Calculated properties

Q: What does rev-vdW-DF2 give for the reaction HCl* → Cl* + H* on Al/Ni-terminated NiAl(110) precovered with 8.5 O per nm² (periodic surface cell of 0.94 square nanometres) (remark: not checked against measurements; the surface itself rearranges; the layer rearranges into a higher form than its reference, and a lower one may exist)?
A: The reaction energy relative to isolated adsorbed species, without coadsorbate interactions is -0.48 eV.

Task: estimate the DD-r²SCAN result for antisite N on the Ga sublattice in GaN (total spin moment of 1 μB in the -1 charge state and 2 μB in the -2 charge state) (remark: the spin is unsure; such barriers missed their lab check, and real ones can be far lower).
Answer: classical barrier for electron capture at charge state -1 (configuration-coordinate diagram) 0.00 eV, Marcus activation energy for electron capture by the defect in charge state -1 0.00 eV and hole capture barrier from Marcus theory (initial charge state -2) 1.01 eV